| Formula | Space group | Method | Remark | Total magnetic moment per atom [μB per atom] |
|---|---|---|---|---|
| ZrGeO4 | Cmmm | r2SCAN meta-GGA | - | 0.00 |
| Ni$_2$RhCdN | P4/mmm, No. 123 | r2SCAN meta-GGA | - | 0.00 |
| ScTiRe$_2$ | Fm-3m, No. 225 | DFT (PBE) | - | 0.00 |
| BaBeTiO$_4$ | P3, No. 143 | r2SCAN meta-GGA | - | 0.00 |
| Na$_2$LiI$_5$ | P-3m1, No. 164 | r2SCAN+rVV10 | - | 0.00 |
| Ag$_2$HgGeF$_8$ | P2/m, No. 10 | r2SCAN+D4 | - | 0.00 |
| ScSiH | Cmcm | r2SCAN+rVV10 | - | 0.00 |
| ScGaOBr$_2$ | Cmcm, No. 63 | r2SCAN+rVV10 | - | 0.00 |
| LaIrP | I41md | r2SCAN meta-GGA | - | 0.00 |
| Li$_5$TlB$_4$ | P-3m1, No. 164 | r2SCAN meta-GGA | - | 0.00 |
| CsGeI$_2$Br | Pc, No. 7 | r2SCAN+rVV10 | - | 0.00 |
| Th$_2$GeAs | R-3m, No. 166 | r2SCAN meta-GGA | - | 0.00 |
| β-magnesium arsenide | - | r2SCAN meta-GGA | - | 0.00 |
| Na$_3$HgTl | R3m, No. 160 | r2SCAN meta-GGA | - | 0.00 |
| LiYNi$_2$As$_2$ | P-3m1, No. 164 | r2SCAN meta-GGA | - | 0.00 |
| wurtz-stannite Cu$_2$MgSiS$_4$ | - | r2SCAN meta-GGA | - | 0.00 |
| chalcostibite copper antimony disulfide | - | r2SCAN meta-GGA | - | 0.00 |
| KCd$_4$V$_3$O$_{12}$ | C2/c, No. 15 | r2SCAN+rVV10 | - | 0.00 |
| Ca$_3$UN$_4$ | I4/mmm, No. 139 | r2SCAN+rVV10 | - | 0.00 |
| KTlBi2S4 | P2/m | r2SCAN meta-GGA | - | 0.00 |
| double perovskite barium holmium niobate | - | r2SCAN meta-GGA | 4f moments left out | 0.00 |
| Rb$_2$PbGeCl$_6$ | Pc, No. 7 | r2SCAN meta-GGA | - | 0.00 |
| NaY3SiS7 | P63 | r2SCAN+rVV10 | - | 0.00 |
| MgCdSi$_2$Se$_6$ | C2, No. 5 | r2SCAN meta-GGA | - | 0.00 |
| LiSrBi | Pnma, No. 62 | r2SCAN+rVV10 | - | 0.00 |
| K$_2$GaAs$_2$ | Pnma, No. 62 | r2SCAN+rVV10 | - | 0.00 |
| LiScTe$_2$ | R-3m, No. 166 | r2SCAN+rVV10 | - | 0.00 |
| Li$_2$AgPb | Fm-3m, No. 225 | r2SCAN meta-GGA | - | 0.00 |
| LaReSi | P4/nmm, No. 129 | DFT (PBEsol) | - | 0.00 |
| ThPtBiH | F-43m | r2SCAN+rVV10 | - | 0.00 |
| NaNiGe | P4/nmm, No. 129 | r2SCAN meta-GGA | - | 0.00 |
| AgCu$_2$AsTe$_4$ | I-42m, No. 121 | r2SCAN meta-GGA | - | 0.00 |